Within GGA-PBEsol, TaW3B4 (space group Pmm2) is found to have an atomic volume of 10.4 A^3/atom.
ZrMnGe (space group #189) was studied in r²SCAN, where its surface energy for the energetically favored orientation and termination equals 1.68 J/m² and its work function of the most stable termination of the lowest-energy surface equals 4.33 eV.
Within r²SCAN, La2Bi4O9 (space group #5) is found to have a high-frequency dielectric constant of 5.50, a wavenumber of the lowest optical phonon at the Γ point of 58 cm^-1, a top of the phonon spectrum at Γ with the LO–TO correction applied of 601 cm^-1 and an average polar-mode frequency ⟨ω⟩ of 92 cm^-1.
Within r²SCAN, a (213) slab of Na3Sn (space group #139) is found to have a specific surface energy of 0.35 J/m².
holmium phosphate (space group #14) was studied in HSE (remark: 4f levels left out), where its computed energy band gap equals 7.89 eV.
Within r²SCAN, AcHg2Sn (space group Fm-3m) is found to have a density of 11.03 g/cc, a decomposition energy (negative if stable) of 66 meV atom⁻¹, an atomization energy per atom of 2.41 eV per atom and a N(EF) of 0.54 per eV per atom.
Tl5BiTe4 (space group C2/m) was studied in r²SCAN, where its magnetization M equals 0.00 μB/atom.
2H-tungsten diselenide was studied in vdW-DF-cx, where its vacuum level offset ΔE_vac between the two sides of an isolated layer equals 0.00 eV.
TiTaC (space group C2/m) was studied in r²SCAN, where its atomic volume equals 13.4 A^3/atom.
Cd3ReO6 (space group P21/c) was studied in r²SCAN, where its shear modulus of elasticity equals 48 GPa and its elastic modulus equals 130 GPa.
A (130) slab of Zr4BN2 (space group #63) was studied in r²SCAN, where its specific surface energy equals 1.89 J/m².
HfZr2N3 (space group #71) was studied in r²SCAN, where its atomic volume equals 11.9 A^3/atom.